Calculated properties

Within vdW-DF3-opt2, TiNb2S6 (space group P-3m1) is found to have a net magnetization of 0.00 μB/atom.